First-principles data

Dissolved Ta in ZrB2 in P6/mmm (rich limits set by the pure elements or spontaneous vacancies, ignoring other compounds) was studied in PBEsol on r²SCAN geometries (remark: the same calculation in r2SCAN missed its lab check; may not be converged with the cell's size; this route is in doubt), where its Zr-rich equilibrium activation enthalpy of diffusion via V_Zr, with its most stable site as the zero of energy equals 12.46 eV and its activation energy for Zr-vacancy-mediated diffusion at equilibrium under B-rich conditions, referenced to the most stable site equals 9.22 eV.
Dissolved Ag in ZrC in Fm-3m (rich limits set by the pure elements or spontaneous vacancies, ignoring other compounds) was studied in PBEsol on r²SCAN geometries (remark: the same calculation in r2SCAN missed its lab check; this route is in doubt), where its Zr-rich equilibrium activation enthalpy of diffusion via V_Zr, with its most stable site as the zero of energy equals 11.59 eV and its activation energy for Zr-vacancy-mediated diffusion at equilibrium under C-rich conditions, referenced to the most stable site equals 8.69 eV.